Computed values

gaseous SiEt2Cl2, name: dichlorodiethylsilane by binary-encounter-Bethe (BEB) theory on Hartree-Fock orbitals with an ωB97M-V threshold (remark: this method missed its lab check) => peak total electron-impact ionization cross section 19.6 Å²
(111) surface of aluminum, initially bare, with 14.5 chlorine atoms added per square nanometer, recoil ejection of Cl from the surface, kick along the outward normal to the Cl atom, which has 1 Cl-Al bond to the surface and is outermost, 0.83 nm² cell at 0 K, one trajectory after a recoil of 4.307 eV, the departing fragment being the kicked atoms with any ligands that hung on them, less any that have broken away by r2SCAN molecular dynamics => kinetic energy of the departing fragment along the normal (at 10.69 fs) 3.57 eV, kinetic energy of the departing fragment along the normal (at 23.99 fs) 2.19 eV, kinetic energy of the departing fragment along the normal (at 41.52 fs) 0.79 eV, kinetic energy of the departing fragment along the normal (at 165.02 fs) 0.26 eV, kinetic energy of the departing fragment along the normal (at 212.95 fs) 0.88 eV, kinetic energy of the departing fragment along the normal (at 229.14 fs) 1.54 eV
clean GaN(10-10) slab, F atom (bonded to B, and to Ga of the surface) of intact adsorbed BF3, surface coverage 1.01 nm⁻² by HSE06 ΔSCF on r2SCAN+rVV10 geometries (remark: not checked against measurements; partly dissociated, with a bond stretched by over 18%) => core-level F 1s binding-energy shift (relative to F bonded to B in gaseous BF3) -4.12 eV
Zn interstitial in a-Ru72B28, atom relaxed after insertion at the largest voids, unweighted mean over sites by DFT-r2SCAN (remark: a learned potential made the glass) => Bader charge of Zn (at the easiest hop's saddle) 0.39 e, Bader volume of Zn (at the easiest hop's saddle) 10.5 Å³, magnetic moment of Zn (at the easiest hop's saddle) 0 μB, distance from Zn to its nearest atom (at the easiest hop's saddle) 2.27 Å
a-In–Ga–Zn–O with cation ratio In:Ga:Zn = 2:1:3, O atom (bonded to 2 In and 2 Zn; 2.45 Å from the defect) at an O vacancy (charge +2; the missing O was bonded to 3 In and 1 Zn; nearest metals In at 2.3 Å, In at 2.3 Å, In at 2.4 Å, Zn at 2.8 Å and Zn at 3.3 Å) by DFT-r2SCAN (remark: such values missed their lab check; a learned potential made the glass) => quadrupole coupling C_Q of ¹⁷O -3.11 MHz, field-gradient asymmetry η 0.89
MgZnO2 (Pmc2₁) with H replacing 1.56% of the O atoms, a dopant density of 6.6×10²⁰ cm⁻³, ordered alloy, periodic array of neutral dopants, site beside 2 Mg and 2 Zn, at the undoped r2SCAN lattice, site symmetry m, no spin-orbit coupling by LAK on r2SCAN geometries (remark: the same calculation in HSE06 missed its lab check; another form is close in energy, and other methods may prefer it) => rise of the absorption edge (undoped host with as many electrons in rigid bands) 0.746 eV, optical effective mass (undoped host with as many electrons in rigid bands) 0.441 m_e, unscreened plasma energy (undoped host with as many electrons in rigid bands) 1.44 eV
β-Si3N4(0001) with 6.0 NH2 and 6.0 NH per nm², band of the Hf-N stretch of NH2 bonded to Hf (the lower in wavenumber of 2 such; one mode per cell) at the reacting site after the step N-HfCl2(NH2)* + NH3 → N-HfCl(NH2)2* + HCl (earlier: HfCl4 binds at N-H and loses Cl as HCl, then NH3 replaces the grafted group's Cl with NH2, releasing HCl), 1.5 nm² cell by r2SCAN+rVV10 (remark: such values missed their lab check in r2SCAN+rVV10; the product may have lower forms; less sure, as it couples to atoms that were held) => harmonic wavenumber 487 cm-1
wurtzite aluminium nitride (space group P63mc), Os_Al defect, charge -1, spin 1, about C3v symmetry, nucleus: N with 3 Al at 1.87 Å and 1 Os at 2.17 Å, 2.17 Å from the atom with the most spin by r2SCAN on HSE06 geometries => quadrupole coupling eQVzz/h of ¹⁴N 2.01 MHz, net spin on the atom (in its Voronoi cell) 0.030 electrons
ZrSi2 by thermal ALD from ZrI4 (first pulse), SiHCl3 (second pulse) and H2 (third pulse) on the Si-terminated ZrSi2(021) surface (axes c < a < b), doses: 10 Pa for 2 s then 100 Pa for 10 s then 100 Pa for 10 s, with 5 s purges by a mean-field microkinetic model on rev-vdW-DF2 (worse than guessing on published processes) (remark: this model missed its lab check; some by-products' volatility is assumed; saturation is unsure, as dense layers rebuild the surface; no growth of ZrSi2, with solid ZrCl3 favoured; that may be false, as this functional puts deposition too far uphill) => net Si growth per cycle (100 °C) 0.00 atoms/nm², net Zr growth per cycle (100 °C) 0.00 atoms/nm², net Si growth per cycle (200 °C) -0.038 atoms/nm², net Zr growth per cycle (200 °C) 0.00 atoms/nm²
SiH2Cl2 on hydroxylated monoclinic ZrO2(001) with 7.5 bridging OH per nm², coverage 0.93 × 10¹⁴ cm⁻², molecular state by r2SCAN+rVV10 (remark: partly dissociated, with a bond stretched by over 18%) => net Bader charge on the adsorbate 0.09 e, vacuum level shift on adsorption 0.36 eV
near-interface V_As in a pseudomorphic In0.5Ga0.5As/InP(001) heterostructure, 0.8 Å into the In0.5Ga0.5As from interface 1, at a site bonded to 1 Ga + 3 In, Fermi level at the VBM of In0.5Ga0.5As, against grey As by DFT-HSE06 (remark: one site in one model; not checked against measurements) => formation energy (charge +3) 2.74 eV, formation energy (charge +2) 2.70 eV, formation energy (charge +1) 2.20 eV, formation energy (charge 0) 2.89 eV, formation energy (charge -1) 3.45 eV
polar orthorhombic (Pca21) HfO2 with Ag on 6.25% of the cation sites and compensating vacancies on 4.69% of the O sites, no applied stress, one quasirandom Hf30Ag2O61 supercell, single-domain homogeneous reversal, Pbcm-mediated, O crossing from one side of the cation planes to the other by r2SCAN+rVV10 => mean travel of the anions relative to the cations 0.712 Å, effective charge of an anion over its travel -1.99 e